compound; symmetry; system; method; result
dibismuth tritelluride (Bi2Te3); -; sulfur substitutional on tellurium (S(Te)) (6-fold site) in a sheet, 1 in 21; HSE06; EA 4.48 eV
rhombohedral InAlO3; R32; lead substitutional on indium (Pb(In)), 1 in 8; optB88-vdW; "net magnetic moment of the simulation cell (spin only) 0.926 μB; maximum spin magnetic moment on a single atom 0.213 μB"
rhombohedral GaBN2; R3m; (11-20) face, 5.8 Å film; HSE06@PBE; theoretical minimum direct band gap 3.602 eV
tetragonal In4Ga3AlN8; P-4; neutral native nitrogen interstitial (N(i)), 32-atom cell; PBE; "net magnetic moment of the simulation cell (spin only) 1.062 μB; maximum spin magnetic moment on a single atom 0.447 μB"